{"formula": "CHCO* → CHC* + O* on Ni(111)", "xc": "rev-vdW-DF2", "remark": "this method missed its lab check", "activation barrier relative to the adsorbed reactant [eV]": 1.71}
{"formula": "regular Al-O bond near the interface of Al2O3 on Al0.25Ga0.75N(0001)", "case": "1.6 Å into the amorphous Al2O3 from interface 1, the Ga face, (0001), of Al0.25Ga0.75N against Al2O3, total charge 0, reaction: among the atoms of Al-O + H2O, a step that breaks Ga-O, O-Al, O-Al, Al-O and O-H and forms Ga-O, Al-O, O-H, O-Al, Al-O, Al-O and Al-O", "xc": "HISS", "remark": "one path at one site in one model; a more direct path may be much lower; not checked against measurements", "ETS − EIS [eV]": 0.66, "reverse energy barrier [eV]": 1.25}
{"formula": "beta-gallium oxide", "sg": "C2/m, monoclinic", "case": "W at the Ga position (WGa), 6-fold O-coordinated Ga site, mean distance 2.00 Å, total magnetic moment 0 μB for q = +3 and 1 μB for q = +2", "xc": "HSE", "configuration-coordinate difference ΔQ between the q = +3 and q = +2 equilibrium geometries [amu^½ Å]": 2.18, "maximum ionic displacement between the +3 and +2 charge states [Å]": 0.12}
{"formula": "gas-phase dissociative electron attachment e⁻ + InMe(OMe)2 → InMe(OMe)⁻ + OCH3", "xc": "B2GP-PLYP-D3(BJ)//ωB97X-D3(BJ)", "remark": "not checked against measurements", "thermodynamic energy threshold E_thr at 0 K [eV]": 1.38}
{"formula": "carbon (C)", "sg": "Fd-3m, cubic", "case": "(111) CTB, periodic images 35 Å apart", "xc": "HSE06 on r2SCAN geometries", "remark": "not checked against measurements; a shift away from the gap comes only from the repetition", "computed narrowing of the energy gap Eg [eV]": -0.032, "VBM shift relative to the perfect crystal [eV]": 0.019, "E_CBM − E_CBM(perfect crystal) [eV]": 0.051}
{"formula": "low quartz (silica)", "case": "Al at the Si position neighboring Ga at the Si position (AlSi–GaSi), charge state -1, C1 symmetry", "xc": "HSE06 at r2SCAN's lattice", "interatomic distance d_Al–O from the defect Al, averaged over 3 adjacent O atoms [Å]": 1.703}
{"formula": "molybdenum (Mo)", "sg": "Im-3m, cubic", "case": "interstitial O (O_i), at 1 bar O2, assuming no compound formation", "xc": "r²SCAN", "remark": "this method missed its lab check on heats of solution; beyond the dilute limit, so only a formal value", "log₁₀ solubility of O (O/host atomic ratio) at 100 °C": -0.4, "log₁₀ solubility of O (O/host atomic ratio) at 400 °C": -1.6}
{"formula": "decomposition of adsorbed CH2NH2 to adsorbed CH2NH and adsorbed H on silicon-terminated HfSi(210) (indexed with b < c < a)", "xc": "optB88-vdW//rev-vdW-DF2", "remark": "the same calculation in rev-vdW-DF2 missed its lab check", "activation barrier relative to the adsorbed reactant [eV]": 1.06}